Calculated properties

formula  space group  theory  remark  result
wurtzite LiBr  -  r2SCAN meta-GGA  signs depend on the cell's orientation  piezoelectric strain coefficient d<sub>15</sub> -15.3 pC/N; piezoelectric strain coefficient d<sub>31</sub> -8.0 pC/N; piezoelectric strain coefficient d<sub>33</sub> 16.3 pC/N
triclinic V<sub>3</sub>SnO<sub>8</sub>  P1, triclinic  PBEsol+U  signs depend on the cell's orientation  piezoelectric strain coefficient d<sub>31</sub> 2.2 pC/N; piezoelectric strain coefficient d<sub>32</sub> -1.7 pC/N; piezoelectric strain coefficient d<sub>33</sub> -3.7 pC/N; piezoelectric strain coefficient d<sub>34</sub> -2.6 pC/N; piezoelectric strain coefficient d<sub>35</sub> 2.1 pC/N; piezoelectric strain coefficient d<sub>36</sub> -3.2 pC/N
Ag2CuAsO4  P1  r2SCAN meta-GGA  signs depend on the cell's orientation  piezoelectric strain coefficient d<sub>11</sub> 2.5 pC/N; piezoelectric strain coefficient d<sub>12</sub> -2.9 pC/N; piezoelectric strain coefficient d<sub>13</sub> -1.9 pC/N; piezoelectric strain coefficient d<sub>14</sub> 16.9 pC/N; piezoelectric strain coefficient d<sub>15</sub> -5.9 pC/N; piezoelectric strain coefficient d<sub>16</sub> -5.6 pC/N
rhombohedral ordered CdTe<sub>0.5</sub>Se<sub>0.5</sub>  R3m, rhombohedral  r2SCAN+rVV10 and r2SCAN  signs depend on the cell's orientation  piezoelectric strain coefficient d<sub>15</sub> -4.2 pC/N; piezoelectric strain coefficient d<sub>22</sub> -2.5 pC/N; piezoelectric strain coefficient d<sub>31</sub> -1.8 pC/N; piezoelectric strain coefficient d<sub>33</sub> 4.2 pC/N
triclinic CAs<sub>2</sub>O<sub>5</sub>  P1, triclinic  r2SCAN+rVV10 and r2SCAN  signs depend on the cell's orientation  piezoelectric strain coefficient d<sub>11</sub> -17.1 pC/N; piezoelectric strain coefficient d<sub>12</sub> 3.3 pC/N; piezoelectric strain coefficient d<sub>13</sub> -1.3 pC/N; piezoelectric strain coefficient d<sub>14</sub> 7.5 pC/N; piezoelectric strain coefficient d<sub>15</sub> -6.8 pC/N; piezoelectric strain coefficient d<sub>16</sub> 2.6 pC/N
orthorhombic C<sub>13</sub>H<sub>14</sub>Cl<sub>2</sub>CoN<sub>2</sub>  Imm2, orthorhombic  r2SCAN+rVV10 and HSE06  signs depend on the cell's orientation  piezoelectric strain coefficient d<sub>15</sub> 2.0 pC/N; piezoelectric strain coefficient d<sub>24</sub> 9.6 pC/N; piezoelectric strain coefficient d<sub>31</sub> 1.2 pC/N; piezoelectric strain coefficient d<sub>32</sub> -1.6 pC/N; piezoelectric strain coefficient d<sub>33</sub> 5.3 pC/N
orthorhombic ZrMgBa<sub>2</sub>S<sub>5</sub>  Cmc2<sub>1</sub>, orthorhombic  r2SCAN+rVV10 and r2SCAN  signs depend on the cell's orientation  piezoelectric strain coefficient d<sub>15</sub> 6.2 pC/N; piezoelectric strain coefficient d<sub>24</sub> 2.3 pC/N; piezoelectric strain coefficient d<sub>31</sub> -4.3 pC/N; piezoelectric strain coefficient d<sub>32</sub> -0.8 pC/N; piezoelectric strain coefficient d<sub>33</sub> 10.4 pC/N
AgInS2  Pna21  r2SCAN meta-GGA  signs depend on the cell's orientation  piezoelectric strain coefficient d<sub>15</sub> -16.0 pC/N; piezoelectric strain coefficient d<sub>24</sub> -13.6 pC/N; piezoelectric strain coefficient d<sub>31</sub> -5.4 pC/N; piezoelectric strain coefficient d<sub>32</sub> -5.4 pC/N; piezoelectric strain coefficient d<sub>33</sub> 9.9 pC/N
rhombohedral WZn<sub>2</sub>MgO<sub>6</sub>  R3, rhombohedral  r2SCAN meta-GGA  signs depend on the cell's orientation  piezoelectric strain coefficient d<sub>11</sub> -2.4 pC/N; piezoelectric strain coefficient d<sub>14</sub> 1.4 pC/N; piezoelectric strain coefficient d<sub>15</sub> -9.8 pC/N; piezoelectric strain coefficient d<sub>22</sub> -0.7 pC/N; piezoelectric strain coefficient d<sub>31</sub> 3.0 pC/N; piezoelectric strain coefficient d<sub>33</sub> -8.9 pC/N
tetragonal WCu<sub>2</sub>S<sub>4</sub>  P-42m, tetragonal  r2SCAN+rVV10 and r2SCAN  signs depend on the cell's orientation  piezoelectric strain coefficient d<sub>14</sub> 3.2 pC/N; piezoelectric strain coefficient d<sub>36</sub> 3.7 pC/N
cubic RuVAs  F-43m, cubic  r2SCAN meta-GGA  signs depend on the cell's orientation  piezoelectric strain coefficient d<sub>14</sub> -22.0 pC/N
triclinic BaSiB<sub>2</sub>Se<sub>6</sub>  P1, triclinic  r2SCAN meta-GGA  signs depend on the cell's orientation  piezoelectric strain coefficient d<sub>21</sub> 0.1 pC/N; piezoelectric strain coefficient d<sub>22</sub> 0.4 pC/N; piezoelectric strain coefficient d<sub>23</sub> 0.0 pC/N; piezoelectric strain coefficient d<sub>24</sub> 11.6 pC/N; piezoelectric strain coefficient d<sub>25</sub> 1.3 pC/N; piezoelectric strain coefficient d<sub>26</sub> -18.0 pC/N
Th3Bi4  I-43d  r2SCAN+rVV10 and r2SCAN  signs depend on the cell's orientation  piezoelectric strain coefficient d<sub>14</sub> -7.6 pC/N
hexagonal CoLi<sub>8</sub>O<sub>6</sub>  P6<sub>3</sub>cm, hexagonal  r2SCAN+U and HSE06  signs depend on the cell's orientation  piezoelectric strain coefficient d<sub>15</sub> -0.8 pC/N; piezoelectric strain coefficient d<sub>31</sub> -0.7 pC/N; piezoelectric strain coefficient d<sub>33</sub> -0.1 pC/N
InGa2N3  Cc  r2SCAN meta-GGA  signs depend on the cell's orientation  piezoelectric strain coefficient d<sub>11</sub> 1.7 pC/N; piezoelectric strain coefficient d<sub>12</sub> -1.8 pC/N; piezoelectric strain coefficient d<sub>13</sub> 0.1 pC/N; piezoelectric strain coefficient d<sub>15</sub> 1.7 pC/N; piezoelectric strain coefficient d<sub>24</sub> 1.6 pC/N; piezoelectric strain coefficient d<sub>26</sub> -3.5 pC/N
tetragonal PbK<sub>2</sub>P<sub>4</sub>O<sub>12</sub>  I-4, tetragonal  r2SCAN meta-GGA  signs depend on the cell's orientation  piezoelectric strain coefficient d<sub>14</sub> 6.4 pC/N; piezoelectric strain coefficient d<sub>15</sub> 10.9 pC/N; piezoelectric strain coefficient d<sub>31</sub> 7.4 pC/N; piezoelectric strain coefficient d<sub>36</sub> 34.3 pC/N
trigonal PdBiSbO<sub>6</sub>  P312, trigonal  r2SCAN meta-GGA  signs depend on the cell's orientation  piezoelectric strain coefficient d<sub>14</sub> 5.9 pC/N; piezoelectric strain coefficient d<sub>22</sub> -5.1 pC/N
tetragonal In<sub>2</sub>MgGeN<sub>4</sub>  I-42m, tetragonal  r2SCAN meta-GGA  signs depend on the cell's orientation  piezoelectric strain coefficient d<sub>14</sub> -5.3 pC/N; piezoelectric strain coefficient d<sub>36</sub> -7.4 pC/N
tetragonal Zn<sub>2</sub>HgMgS<sub>4</sub>  I-42m, tetragonal  r2SCAN meta-GGA  signs depend on the cell's orientation  piezoelectric strain coefficient d<sub>14</sub> 10.1 pC/N; piezoelectric strain coefficient d<sub>36</sub> 5.7 pC/N
rhombohedral MnGeS<sub>3</sub>O<sub>12</sub>  R3c, rhombohedral  r2SCAN+U and HSE06  signs depend on the cell's orientation  piezoelectric strain coefficient d<sub>15</sub> -3.9 pC/N; piezoelectric strain coefficient d<sub>22</sub> 2.7 pC/N; piezoelectric strain coefficient d<sub>31</sub> -2.1 pC/N; piezoelectric strain coefficient d<sub>33</sub> 3.0 pC/N
orthorhombic ZrAg<sub>2</sub>BaS<sub>4</sub>  I222, orthorhombic  r2SCAN+rVV10 and r2SCAN  signs depend on the cell's orientation  piezoelectric strain coefficient d<sub>14</sub> -12.8 pC/N; piezoelectric strain coefficient d<sub>25</sub> -26.7 pC/N; piezoelectric strain coefficient d<sub>36</sub> -8.4 pC/N
tetragonal GaMg<sub>2</sub>AgSe<sub>4</sub>  I-42m, tetragonal  r2SCAN+rVV10 and r2SCAN  signs depend on the cell's orientation  piezoelectric strain coefficient d<sub>14</sub> -8.6 pC/N; piezoelectric strain coefficient d<sub>36</sub> -6.2 pC/N
tetragonal Al<sub>2</sub>CuAgS<sub>4</sub>  I-42m, tetragonal  r2SCAN meta-GGA  signs depend on the cell's orientation  piezoelectric strain coefficient d<sub>14</sub> -2.7 pC/N; piezoelectric strain coefficient d<sub>36</sub> -3.5 pC/N
orthorhombic AlLa<sub>3</sub>Se<sub>6</sub>  Cmc2<sub>1</sub>, orthorhombic  r2SCAN+rVV10 and r2SCAN  signs depend on the cell's orientation  piezoelectric strain coefficient d<sub>15</sub> 3.0 pC/N; piezoelectric strain coefficient d<sub>24</sub> -2.1 pC/N; piezoelectric strain coefficient d<sub>31</sub> 0.0 pC/N; piezoelectric strain coefficient d<sub>32</sub> -1.8 pC/N; piezoelectric strain coefficient d<sub>33</sub> 0.1 pC/N